First-principles data

Crystal	Space group	Theory	Result
cobalt telluride Co₃Te₄	C2/m	DFT (r2SCAN)	maximum ρλ over the transport axes 78.7 ×10⁻¹⁶ Ω m²
lanthanum tungsten oxide La₆WO₁₂	R-3	DFT (r2SCAN)	electron effective mass mn* (density of states) 13 m0; NC (300 K) 1.2e+21 per cm³; E_CB2 − E_CB1 0.06 eV; hole effective mass 5.6 m0; hole DOS effective mass 15 m0; effective valence band density of states (300 K) 1.4e+21 per cm³
NiTe₆O₁₃	R-3	r²SCAN+U	bulk modulus 50 GPa
sodium strontium indium chloride NaSrInCl₆	P-31c	r²SCAN+rVV10	average Na Bader charge 0.90 e; average Sr Bader charge 1.64 e; average In Bader charge 1.75 e; average Cl Bader charge -0.71 e
La8Ir3PdTe4	R-3m	r²SCAN+rVV10	unscreened free-electron (Drude) plasma energy 3.42 eV; minimum Drude plasma frequency over polarization directions 3.33 eV; lowest-energy plasmon 12.30 eV; solar absorptance at zero transmittance 61 %; light transmittance τv of a 10 nm layer 42 %; width of the hyperbolic frequency range 0.00 eV
Pr₆Ti₂O₆S₇	P2₁/m	DFT (r2SCAN)	number of electrons in occupied 5d states per Pr atom 1.5; barycentre of the filled part of the Pr 5d band referenced to the valence band edge Ev -3.08 eV; number of electrons in occupied 3d states per Ti atom 2.1; barycentre of the filled part of the Ti 3d band referenced to the valence band edge Ev -4.07 eV; number of electrons in occupied 2p states per O atom 4.8; barycentre of the filled part of the O 2p band referenced to the valence band edge Ev -3.58 eV
Ce₂CmO₆	P-3m1	DFT (r2SCAN)	mean atomic volume 13 Å³/atom
sodium lead palladium oxide NaPbPdO₄	C2/c	DFT (r2SCAN)	electric field gradient Vzz at Na -0.36 ×10²¹ V/m²; EFG asymmetry parameter η at the Na site 0.89; magnitude of e²qQ/h at the Na site 0.904 MHz; highest zero-field quadrupole resonance frequency of the Na nuclei 0.508 MHz; electric field gradient Vzz at Pb -27.6 ×10²¹ V/m²; EFG asymmetry parameter η at the Pb site 0.45
EuYPb₆ intermetallic	P4/mmm	DFT (r2SCAN)	Fermi-level DOS including spin-orbit effects 0.95 per eV per atom
NiPt2F8	C2/m	r²SCAN+U	E_f -1.6 eV/atom
Pd₂Ga intermetallic	Pnma	DFT (r2SCAN)	average Pd Bader charge -0.33 e; average Ga Bader charge 0.66 e
Y₄MgRu₂Ag intermetallic	R-3m	DFT (r2SCAN)	maximum ρλ over the transport axes 15.0 ×10⁻¹⁶ Ω m²
alpha-mercurous molybdate	C2/c	r²SCAN+rVV10	effective mass of electrons 0.64 m0
Ba2MgP2	Cmc21	r²SCAN+rVV10	second-order elastic constant C11 85.2 GPa; second-order elastic constant C12 23.1 GPa; second-order elastic constant C13 26.7 GPa; second-order elastic constant C22 64.6 GPa; second-order elastic constant C23 32.4 GPa; second-order elastic constant C33 64.5 GPa
NaCaBiO3	C2/c	r²SCAN + spin-orbit coupling	r2SCAN band gap with spin-orbit coupling 1.84 eV
Ca₂Y₂In₃ intermetallic	R-3m	DFT (r2SCAN)	E_f -0.5 eV/atom